amorphous WO3 with 4.1 OH per nm² (a model of tungsten's native oxide), full inhibitor layer of 3-hexyne (bound by hexyne + H* → C6H11*), 1.46 nm² cell, 2.7 molecules per nm² by r2SCAN+rVV10 (remark: one patch of a glass that a learned potential made) -> mean carbon-oxygen bond length to the surface 1.37 Å, mean Bader charge of the largest adsorbed fragment of a molecule 0.73 e, Δμz of the cell relative to the uninhibited surface, with z along the outward normal and positive meaning positive end outward 0.98 e Å
OH-terminated amorphous HfO2 (6.7 OH nm⁻²), full inhibitor layer of iodoethane (bound by EtI → C2H5* + I*), 1.19 nm² cell, 1.7 molecules per nm² by r2SCAN+rVV10 (remark: one patch of a glass that a learned potential made) -> mean carbon-oxygen bond length to the surface 1.45 Å, mean Bader charge of the largest adsorbed fragment of a molecule 0.57 e, Δμz of the cell relative to the uninhibited surface, with z along the outward normal and positive meaning positive end outward -0.55 e Å
OH-terminated amorphous SiO2 (4.1 OH nm⁻²), full inhibitor layer of 1-hexene (bound by BuCHCH2 + H* → C6H13*), 1.45 nm² cell, 3.4 molecules per nm² by r2SCAN+rVV10 (remark: one patch of a glass that a learned potential made; the slab has a lower form; this layer may not form) -> mean carbon-oxygen bond length to the surface 1.44 Å, mean Bader charge of the largest adsorbed fragment of a molecule 0.61 e, Δμz of the cell relative to the uninhibited surface, with z along the outward normal and positive meaning positive end outward 0.86 e Å
amorphous MoO3 with 4.1 OH per nm² (a model of molybdenum's native oxide), inhibitor layer of 3-hexyne (bound by hexyne + H* → C6H11*), 1.46 nm² cell, 0.7 molecules per nm² by r2SCAN+rVV10 (remark: one patch of a glass that a learned potential made) -> mean carbon-oxygen bond length to the surface 1.37 Å, mean Bader charge of the largest adsorbed fragment of a molecule 0.85 e, Δμz of the cell relative to the uninhibited surface, with z along the outward normal and positive meaning positive end outward 0.39 e Å